Calculated properties

monoclinic intermetallic Sc8PdCu2 [C2/m, #12]
functional: PET-MAD-S 1.6 (machine-learned potential)
lowest optical phonon at the zone centre (negative if imaginary): 77.14 cm⁻¹

RbLiPdF6 [P312]
functional: PET-MAD-S 1.6 (machine-learned potential)
lowest optical phonon at the zone centre (negative if imaginary): 68.16 cm⁻¹

rhombohedral titanium nitride (Ti3N) [R-3c, #167]
functional: PBEsol
lowest optical phonon at the zone centre (negative if imaginary): 154.7 cm⁻¹

tetragonal intermetallic Y3CuZn2 [P4/mmm, #123]
functional: PBEsol
lowest optical phonon at the zone centre (negative if imaginary): 74.44 cm⁻¹

ScNbCo2Sb2 [Pmn21]
functional: PBEsol
lowest optical phonon at the zone centre (negative if imaginary): 99.16 cm⁻¹

orthorhombic intermetallic V5Cu [Cmmm, #65]
functional: MACE-MPA-0 (machine-learned potential)
lowest optical phonon at the zone centre (negative if imaginary): 103.6 cm⁻¹

hexagonal strontium palladium copper arsenide (Sr2PdCuAs2) [P-6m2, #187]
functional: MACE-MPA-0 (machine-learned potential)
lowest optical phonon at the zone centre (negative if imaginary): 66.56 cm⁻¹

Ba2PtCuZn6 [R-3m]
functional: PET-OMat-S (machine-learned potential)
lowest optical phonon at the zone centre (negative if imaginary): 45.45 cm⁻¹

tetragonal intermetallic VRhNiZn [P4mm, #99]
functional: PBEsol
lowest optical phonon at the zone centre (negative if imaginary): 133.1 cm⁻¹

Ta4FeZn [P4/mcc]
functional: PBEsol
lowest optical phonon at the zone centre (negative if imaginary): 68.57 cm⁻¹

orthorhombic CuGe2P3 [Imm2, #44]
functional: SevenNet-l3i5 (machine-learned potential)
lowest optical phonon at the zone centre (negative if imaginary): 89.13 cm⁻¹

tetragonal Al2GaAsSb2 [I-4m2, #119]
functional: PBEsol
lowest optical phonon at the zone centre (negative if imaginary): 54.74 cm⁻¹